SnSi2C3(100) in Imm2, orthorhombic, 4.9-Å-thick slab
functional: DFT (LDA)
work function: 5.01 eV

CuScAsCl in R3m, rhombohedral, 2D sheet, 2 layers thick
functional: PBE+D3(BJ)
remark: doubtful
work function: 3.74 eV